Q: What does HISS give for C14H4S12 (P-1) (under an applied pressure of 4 GPa)?
A: The computed minimum vertical band gap is 1.951 eV.

Task: estimate the HSE result for AlPb2NbO6 (Amm2).
Answer: computed minimum vertical band gap 2.502 eV